First-principles data

Crystal  Space group  System  Method  Remark  Result
the aqueous oxidation of the Ge-H bond of Ge(GeH3)2F-H (a cluster model of germanium) by H2O2  -  3 further explicit waters, etchant at 1 mol/L, multistep oxidation  ωB97M-V/SMD//B3LYP-D4  this method missed its lab check; probably too high, as this functional overestimates saddles with a long O-O bond; ωB97M-V's barriers for Ge and SiGe are far above those from measured etch rates  gas-phase electronic component of the free-energy barrier at 25 °C 77.6 kJ mol⁻¹; continuum solvation contribution to the Gibbs energy of activation at 25 °C 13.6 kJ mol⁻¹; vibrational zero-point term in the activation Gibbs energy at T = 25 °C -0.2 kJ mol⁻¹; thermal enthalpy contribution to ΔG‡ at 25 °C 0.5 kJ mol⁻¹; −TΔ‡S (25 °C) 53.1 kJ mol⁻¹
AlMe2Cl adsorbed on bare Ge(111), with adatoms and rest atoms (2×2)  -  associative (non-dissociative) adsorption at 0.60 nm⁻²  RPBE-D3//r2SCAN+rVV10  the same calculation in r2SCAN+rVV10 missed its lab check; counts from the monomer, though the vapour can be largely dimers  adsorption energy, defined as E(adsorbate/surface) − E(surface) − E(free adsorbate) -0.92 eV
TaPt2  Cmcm  r2SCAN structure, axes c < b < a  LAK + Boltzmann transport with a constant mean free path  the same calculation in r2SCAN missed its lab check  ordinary low-field Hall coefficient RH for B ∥ a at 295 K (negative for electrons) 2.56 ×10⁻¹⁰ m³/C; low-field ordinary Hall constant at 295 K for a field applied along the b direction (positive if hole-like) 0.164 ×10⁻¹⁰ m³/C; low-field ordinary RH (295 K, H ∥ c) 0.962 ×10⁻¹⁰ m³/C; directional mean of the ordinary Hall coefficient for ωcτ ≪ 1 at 295 K (RH < 0 for electrons) 1.23 ×10⁻¹⁰ m³/C
polar orthorhombic HfO2 with Ti substituting for 3.12% of the cations  -  zero stress, one Hf31TiO64 special quasirandom structure (SQS)  HSE06  not checked against measurements  average high-frequency dielectric constant ε∞ 4.47